Computed values

- calcium yttrium hafnium oxide (CaY2HfO6) (Cm, no. 8): HSE E_f -3.49 eV per atom
- Cs-Ra-Bi compound CsRaBi (P4/nmm, no. 129): GGA-PBE E_f -0.62 eV per atom
- Ba-Hg-Pb compound BaHgPb (P3m1, no. 156): r²SCAN E_f -0.60 eV per atom
- bilayer nickelate La-326: GGA-PBE E_f -2.49 eV per atom
- manganese cobalt phosphide (MnCoP) (P4/nmm, no. 129): r²SCAN E_f -0.60 eV per atom
- Cs2K2OI2 (I4/mmm): r2SCAN+rVV10 E_f -1.56 eV per atom
- YNi2BP2 (I4/mmm, no. 139): r²SCAN E_f -0.73 eV per atom
- nickel(II) selenate (Cmcm, no. 63): GGA-PBE E_f -0.62 eV per atom
- Ba2MoO4 (I4/mmm): r2SCAN+U E_f -2.74 eV per atom
- copper niobium selenide (I-42m, no. 121): HSE E_f -0.49 eV per atom
- cesium silver fluoride (Cs2AgF6) (Cmc21, no. 36): r²SCAN E_f -2.03 eV per atom
- lutetium indium oxide (Lu3InO6) (P21/c, no. 14): HSE E_f -3.06 eV per atom
- MoO3 (P63/m): r2SCAN+rVV10 E_f -2.04 eV per atom; vs measured: MoO3 (Pnma): formation enthalpy -770 kJ/mol, or -2 eV/atom (298 K)
- ThI3F (C2/m, no. 12): r2SCAN+rVV10 E_f -2.09 eV per atom
- cadmium nickel fluoride (CdNi2F7) (P21/c, no. 14): r2SCAN+U E_f -2.16 eV per atom
- manganese chromium fluoride (Mn2CrF6) (P-1, no. 2): r2SCAN+rVV10 E_f -2.83 eV per atom
- AlGeTe (P-3m1, no. 164): r2SCAN+rVV10 E_f -0.33 eV per atom
- SrCrO2 (Cmcm): r2SCAN+U E_f -2.40 eV per atom
- U-V compound U2V (P6/mmm, no. 191): GGA-PBE E_f -0.06 eV per atom
- Sr-Cd compound Sr5Cd3 (I4/mcm, no. 140): r²SCAN E_f -0.26 eV per atom
- bismuth nickel oxide (R3, no. 146): r²SCAN E_f -1.15 eV per atom
- LiMg(CN2)(N3) (P21/m, no. 11): r²SCAN E_f -0.46 eV per atom
- Ta-Mn-Co-Ir compound Ta2MnCo4Ir (P4/mmm, no. 123): GGA-PBE E_f -0.27 eV per atom
- ScNpF8 (P422): r²SCAN E_f -3.77 eV per atom